Calculated properties

V2O3 [Pnma], cell parameters taken from Ti2O3
functional: DFT-PBE
net moment: 0.69 μB/atom